Q: What does HSE06@PBE give for Ge2N2O [#44] (-3% uniaxial strain along [010])?
A: The calculated minimum vertical band gap is 4.427 eV.

In the lab, Zn0.6Mg0.4O (alloy, wurtzite, P63mc) shows an optical gap of 4.35 eV (film, 298 K, direct-gap plot, excitonic edge, barrier layer, optical transmittance).
Task: estimate the PBEsol result for Mg2Zn3O5 [Imm2] (+0.5% biaxial strain in the (010) plane).
Answer: calculated minimum vertical band gap 1.353 eV

Task: estimate the PBE+D3(BJ) result for the indium gallium aluminum oxide In2GaAlO6 [#146].
Answer: calculated minimum vertical band gap 1.944 eV

Task: estimate the HSE06@PBE result for GaAl5P6 [Pm].
Answer: calculated minimum vertical band gap 2.294 eV